DFT results

PBEsol gives C7GeSi6 (R3m, No. 160) a directional harmonic mean hole mass ⟨1/mh*⟩⁻¹ of 0.615 m₀. PBE gives Sn3Pb3Si2 (P3m1) (-1% uniaxial strain along [1-100]) a mean strain normal to the load axis of 0.252 %. PET-OMat-S (machine-learned potential) gives NbS5Ta (Amm2, No. 38) a minimum optical phonon frequency ω_min at the Γ point (imaginary modes negative) of -157.3 cm^-1. PBEsol predicts that HfZrN2 (P4/mmm) (-2% biaxial strain in the (001) plane) has a lattice strain Δd/d0 of the (001) planes of 0.859 %. LDA predicts that BiCsO3 (Pm-3m, No. 221) (under uniaxial strain of -2.4% in the [001] direction) has a V/N of 16 Å³ per atom. Stillinger-Weber (force field) predicts that CdSSe2Zn2 (P3m1, No. 156) (at 0.5 GPa) has a V/N of 23 Å³ per atom. PBE+D3(BJ) gives Hf2PtS8Sn (P2/m, No. 10) (under uniaxial strain of -2.4% in the [100] direction) a V/N of 21 Å³ per atom. PET-OMat-S (machine-learned potential) gives InAl3PAs3 (Pm) (-0.8% uniaxial strain along [001]) a V/N of 24 Å³ per atom.